{"formula": "alpha-tungsten diphosphide", "case": "strontium substituting for tungsten, substitution level 1/12", "xc": "PET-OMat-S (machine-learned potential)", "ΔE_sub [eV]": 2.6}
{"formula": "Sr₂InSbO₆", "sg": "C2/m, No. 12", "case": "nitrogen substituting for oxygen (3-fold site), substitution level 1/18", "xc": "GGA-PBEsol", "ΔE_sub [eV]": 5.1}
{"formula": "Mn5Si3-type Zr₅Si₃", "case": "gallium substituting for silicon, substitution level 1/12", "xc": "r²SCAN+rVV10+SOC", "remark": "doubtful: it includes the strain energy of another functional's geometry", "ΔE_sub [eV]": 0.7}
{"formula": "Hf2TiSSe5", "sg": "Cm", "case": "Br substituting for Se (site 5 of 5), 1 in 15", "xc": "SCAN+rVV10", "remark": "doubtful: it includes the strain energy of another functional's geometry", "ΔE_sub [eV]": -0.5}
{"formula": "MoSi2-type Ti₂Pd", "sg": "I4/mmm, No. 139", "case": "rhodium substituting for titanium, substitution level 1/18", "xc": "WC", "remark": "doubtful: it includes the strain energy of another functional's geometry", "ΔE_sub [eV]": 0.0}
{"formula": "MgRuIn₂", "sg": "Cmcm, No. 63", "case": "iron substituting for ruthenium, substitution level 1/6", "xc": "DFT-LDA", "remark": "doubtful: it includes the strain energy of another functional's geometry", "ΔE_sub [eV]": 0.9}
{"formula": "CaLa₂CoO₆", "sg": "R3̄, No. 148", "case": "zirconium substituting for lanthanum, substitution level 1/8", "xc": "r²SCAN", "ΔE_sub [eV]": -1.3}
{"formula": "MgCu₂SiS₂Se₂", "sg": "C2, No. 5", "case": "nitrogen substituting for sulfur, substitution level 1/8", "xc": "PET-OMat-S (machine-learned potential)", "ΔE_sub [eV]": 1.1}
{"formula": "V₇Ni₆", "sg": "R3̄m, No. 166", "case": "iron substituting for vanadium (6-fold site), substitution level 1/28", "xc": "r²SCAN+rVV10", "ΔE_sub [eV]": 0.8}
{"formula": "Mg₃Zn₄Se₇", "sg": "R3m, No. 160", "case": "bismuth substituting for selenium (site 7 of 7), substitution level 1/21", "xc": "SevenNet-l3i5 (machine-learned potential)", "ΔE_sub [eV]": 3.0}
{"formula": "AgAlO2", "sg": "P63/mmc", "case": "Se substituting for O, 1 in 16", "xc": "SCAN", "remark": "doubtful: it includes the strain energy of another functional's geometry", "ΔE_sub [eV]": 5.6}
{"formula": "Au₂Zn₂Al", "sg": "P2/c, No. 13", "case": "germanium substituting for aluminum, substitution level 1/6", "xc": "SevenNet-0 (machine-learned potential)", "remark": "doubtful", "ΔE_sub [eV]": 0.9}
{"formula": "Ti5VC2N4", "sg": "Cm", "case": "Hf substituting for Ti (site 4 of 5), 1 in 15", "xc": "MACE-MPA-0 (machine-learned potential)", "ΔE_sub [eV]": 0.0}
{"formula": "indium antimony telluride", "sg": "P3̄m1, No. 164", "case": "phosphorus substituting for tellurium, substitution level 1/8", "xc": "PET-OMAD-S (machine-learned potential)", "ΔE_sub [eV]": 0.8}
{"formula": "GeSi₄C₄Sn", "sg": "Cm, No. 8", "case": "bismuth substituting for germanium, substitution level 1/5", "xc": "DFT-LDA", "remark": "doubtful: it includes the strain energy of another functional's geometry", "ΔE_sub [eV]": 1.9}
{"formula": "Sc₆Al₂CO", "sg": "Fm3̄m, No. 225", "case": "zinc substituting for aluminum, substitution level 1/8", "xc": "GGA-PBEsol", "ΔE_sub [eV]": 0.5}
{"formula": "Zn₄S₂SeTe", "sg": "Pm, No. 6", "case": "arsenic substituting for sulfur (site 1 of 2), (001) biaxial strain ε = -2.4% (a {10-10} plane of the underlying hexagonal structure), substituted fraction 1/8", "xc": "HSE", "remark": "doubtful: it includes the strain energy of another functional's geometry", "ΔE_sub [eV]": 2.3}
{"formula": "CdZn₅Te₆", "sg": "P4̄m2, No. 115", "case": "gallium substituting for zinc (site 3 of 3), substitution level 1/10", "xc": "BLYP+D3", "remark": "doubtful: it includes the strain energy of another functional's geometry", "ΔE_sub [eV]": 0.4}
{"formula": "CaPd₂NiGa₄", "sg": "R3̄m, No. 166", "case": "cobalt substituting for palladium, substitution level 1/8", "xc": "r²SCAN+rVV10", "ΔE_sub [eV]": 1.0}
{"formula": "BaPtBi", "sg": "P-6m2", "case": "K substituting for Ba, 1 in 8", "xc": "SOGGA", "ΔE_sub [eV]": 1.9}
{"formula": "TiVPt3Si5", "sg": "P3m1", "case": "Fe substituting for Pt (site 3 of 3), 1 in 9", "xc": "PET-OMat-S (machine-learned potential)", "ΔE_sub [eV]": -0.3}
{"formula": "Mg₃Zr₂Ga₃", "sg": "Pmmm, No. 47", "case": "silver substituting for magnesium (site 1 of 3), substitution level 1/12", "xc": "MACE-MPA-0 (machine-learned potential)", "ΔE_sub [eV]": 0.0}
{"formula": "Hg3Zn4Te7", "sg": "Cm", "case": "Al substituting for Zn (site 1 of 4), 1 in 12", "xc": "TM", "remark": "doubtful: it includes the strain energy of another functional's geometry", "ΔE_sub [eV]": 0.8}
{"formula": "calcium scandium oxide", "sg": "I4₁/amd, No. 141", "case": "sulfur substituting for oxygen, substitution level 1/16", "xc": "DFT-LDA", "remark": "doubtful: it includes the strain energy of another functional's geometry", "ΔE_sub [eV]": 3.6}